DFT results

With HISS, we obtain for HgSbS3 [No. 36] (lattice parameters set to InSbS3 values) a computed E_g of 0.00 eV.
Calculations on Hg2SSe [No. 141] (under 2 GPa pressure) with r2SCAN meta-GGA yield a wavenumber of the lowest-lying optical phonon at the Brillouin zone centre (negative if imaginary) of 40.50 cm-1.
Calculations on Be2SSe [No. 115] with optPBE-vdW yield a computed E_g of 2.69 eV.
Calculations on Ba2HgO2Cl2 [No. 12] with r2SCAN+D3(BJ) (remark: doubtful) yield a directional harmonic mean hole mass ⟨1/m_h*⟩⁻¹ of 2.876 m₀.
Calculations on W2NiSi [P4/mmm] with rev-vdW-DF2 yield a DOS near E_F (about ±0.2 eV) of 0.628 states/eV per atom and a Fermi velocity averaged over the Fermi surface of 4.485 10⁵ m/s.
Calculations on GaBAsSb [P3m1] with DFT (PBEsol) yield an average volume per atom of 20.3 Å³/atom.
With SOGGA, we obtain for MgBe3Se4 [No. 215] a conduction-band effective mass of 0.40 m₀.
With r2SCAN meta-GGA, we obtain for Cd2Zn2S3Se [No. 25] a wavenumber of the lowest-lying optical phonon at the Brillouin zone centre (negative if imaginary) of 45.19 cm-1, a Tr(κ_L)/3 at room temperature of 8.976 W/mK and an isotopically pure lattice thermal conductivity κ_pure at room temperature, averaged over x, y and z of 9.306 W/mK.